At the DFT-PBE level, iron hafnium oxide (Fe2Hf5O12) [P-1, #2] shows a V/N of 12 Å³ per atom. At the DFT-HSE06 level, ThFeI5Cl [P1, #1] shows a HSE06 band gap of 3.00 eV. At the r2SCAN+rVV10 level, BiAuTe2 [R-3m] shows a V/N of 28 Å³ per atom. According to r2SCAN+rVV10, ordered BiIn0.5Ga0.5O3 [Pm, #6] has a V/N of 14 Å³ per atom.